Mg2TiVIr2Zn2 [Pmn21], superlattice with 2/2 periodicity / DFT (PBEsol) / formation energy: -0.3 eV/atom
CuAl4 [C2/m] / r2SCAN meta-GGA / a: 9.178 Å / b-axis lattice constant: 2.777 Å / c: 6.823 Å / crystal density: 3.819 g/cm³ / average distance from each atom to its closest neighbor: 2.663 Å / lattice angle β of the conventional cell: 121.0 degrees
PbAt2, atomically thin sheet / DFT (PBEsol) / electron affinity χ: 3.9 eV
Mg2RuIrZn2 [Amm2], superlattice with 1/1 periodicity / r2SCAN meta-GGA / theoretical energy band gap: 0.0 eV
Ga2TeSe, sheet / r²SCAN+D3(BJ) (remark: doubtful) / ionization potential (IP): 5.3 eV
NbS2H, sheet, two layers, turned 180°, S over S / r²SCAN+rVV10 / electron affinity χ: 4.3 eV
NbVC2 [Pmmn], superlattice with 2/2 periodicity / DFT (PBEsol) / B0: 317 GPa
Ti2WAl2Ga [C2/m] / rSCAN (remark: doubtful: it includes the strain energy of another functional's geometry) / formation energy: -0.3 eV/atom
Ru3Co2Cu [P3m1] / r2SCAN meta-GGA / density of electronic states g(E) within roughly 0.4 eV on either side of the Fermi level: 0.781 states/eV per atom / spin polarization P close to the Fermi level: -27.40 % / maximum local spin moment: 1.922 μB
Cu2AuGaSe2S2 [P-42m], superlattice with 2/2 periodicity / MACE-MPA-0 (machine-learned potential) / B0: 63 GPa
HfMn2Co2Zn [P-4m2], 2 + 2 superlattice / DFT (PBEsol) / net spin moment: 0.7 μB/atom
Y2CSe [R3m] / DFT (PBEsol) (remark: doubtful: the gap is so narrow that the bands may be inverted) / conduction-band effective mass: 0.16 m_e
Cr3Si-type Ti3Pt / DFT (PBEsol) / density of electronic states g(E) within roughly 0.4 eV on either side of the Fermi level: 1.206 states/eV per atom
MgLuAu2Zn2 [P-3m1] / vdW-DF-cx (remark: doubtful: it includes the strain energy of another functional's geometry) / formation energy: -0.5 eV/atom
HfTiNb4 [Amm2], 1 + 1 superlattice / BEEF-vdW (remark: doubtful: it includes the strain energy of another functional's geometry) / formation energy: 0.1 eV/atom
Ca2Ir2In [Immm] / vdW-DF-C09 (remark: doubtful: it includes the strain energy of another functional's geometry) / formation energy: -0.4 eV/atom